Calculated properties

Formula	Symmetry	experiment	Method	Result
Bi2Te3	R-3c	Bi2Te3 (R-3m): smallest direct gap 0.18 eV	PBEsol+D3(BJ)	calculated Eg^dir 0.598 eV
CrNi2Pd	F222	-	GGA-PBEsol	net spin moment 0.0 Bohr magnetons per atom